crystal & case & method & remark & shift in adsorption energy vs. the clean surface (positive if weaker) [eV] \\
\hline
CH3 adsorbed on Ru(0001) precovered with 1.3 hfac per nm² & 1.59 nm² cell, hfac: hexafluoroacetylacetonate & optB88-vdW//rev-vdW-DF2 & the same calculation in rev-vdW-DF2 missed its lab check on clean surfaces; the clean surface's cell may differ in width & -0.12 \\